Computed values

Formula & System & Theory & Remark & Metal/oxide electron barrier height [eV] \\
\hline
stack of monoclinic HfO2(010) between TiN(001) electrodes & IF1 & r²SCAN & one small model of the interface; the same calculation in HSE06 failed its lab check & 0.77 \\